Computed values

- h-boron nitride, nearest-neighbor Si_B–B_N pair, experimental lattice parameters, q = 0, S = 1/2, approximately Cs symmetry: HSE06 total spin-up minus spin-down population of the B atoms 0.66 electrons, total spin-up minus spin-down population of the N atoms 0.22 electrons, total spin-up minus spin-down population of the Si atoms 0.12 electrons